Formula  Symmetry  Case  Method  Remark  Result
Cr2RhPt  Cmmm  at the lattice parameters of V2RhPt  TM  -  magnetic moment per atom 0.44 μ_B/atom
MgSc4Al5  P4/mmm  +3% (001) biaxial strain  r2SCAN+D3(BJ)  -  atomic volume 18.8 Å^3/atom
Co2PtCu  P4mm  -  DFT-PBEsol  -  calculated energy band gap 0.00 eV
Zr3GaC  Pm-3m  -  LDA (VWN)  -  density of states N(E) averaged over approximately EF ± 0.2 eV 0.488 states/eV per atom
NaBeAs  P63/mmc  +1% (10-10) biaxial strain  mBJ  -  calculated energy band gap 2.26 eV
CoNi2Ge  P4/mmm  on the lattice of CoNi2Sn  optB88-vdW+SOC  -  calculated energy band gap 0.00 eV
C2H6Zn  P21/c  -  mBEEF  -  me* 0.66 m_0
WMoCo  Imm2  -  DFT-HSE06  -  atomic volume 13.9 Å^3/atom
MnSbS2Br  C2/m  -3% (001) biaxial strain  DFT-r2SCAN  -  calculated energy band gap 1.42 eV
Ta5Mn4Fe  P4/mmm  -  DFT-r2SCAN  -  stiffness matrix element C13 141.3 GPa; stiffness matrix element C33 451.6 GPa; stiffness matrix element C44 94.05 GPa; largest atomic spin magnetic moment 1.401 μB; νH 0.296; longitudinal sound velocity vl (polycrystalline) 5.381 km/s
Ti3Pt  Pm-3n  -  DFT-r2SCAN  -  heat of formation -0.70 eV atom⁻¹
Zr4N2SbS  P-6m2  -  DFT-PBEsol  -  atomic volume 15.7 Å^3/atom
TaAu  P4/mmm  -  mBEEF  -  heat of formation -0.14 eV atom⁻¹
ScAg2AsS4  P2/m  -  DFT-PBEsol  -  atomic volume 18.3 Å^3/atom
PbSnMgTe3  C2/c  C2 order with 71% unlike pairs  DFT-HSE06  doubtful: a label or description may not fit the structure that was computed  calculated energy band gap 0.74 eV
BiSeO  I4/mmm  -  DFT-HSE06  -  calculated direct gap Eg,dir 1.320 eV
La2NiZrO6  R-3  -  r2SCAN+rVV10  not the ground state  largest atomic spin magnetic moment 1.682 μB
VCu8  I4/mmm  -  HISS  not the ground state  density of states N(E) averaged over approximately EF ± 0.2 eV 0.248 states/eV per atom; spin polarisation near the Fermi level -3.07 %; largest atomic spin magnetic moment 2.433 μB
MgCo2AsP  Fmm2  Fmm2 ordered phase  PET-OMat-S (machine-learned potential)  -  transverse wave speed cT in a polycrystalline solid 2.716 km/s; Debye temperature from elastic wave velocities 375.8 K
Hf3WSi2C6  P3m1  -  DFT-HSE06  doubtful: it includes the strain energy of another functional's geometry  heat of formation 0.04 eV atom⁻¹
MgZnHg2Te4  I-42m  +3% (001) biaxial strain  DFT-HSE06  -  lattice parameter along the a axis 6.644 Å; unit-cell parameter c 12.28 Å; calculated density 6.133 g/cm^3; mean distance to the closest neighbouring atom 2.749 Å; shortest center-to-vertex distance in the Zn coordination polyhedron 2.691 Å; longest Zn bond length in the first coordination shell 2.691 Å
Hf5AlC2  P-6m2  -  DFT-r2SCAN  -  heat of formation -0.70 eV atom⁻¹
MnRhNiAl  Pmmm  -  HISS  doubtful: it relaxed to a cell whose proportions differ from the given one's by over 8%  magnetic moment per atom 1.29 μ_B/atom
Li2SnGeS4  Cm  -  DFT (LDA)  doubtful  me* 0.31 m_0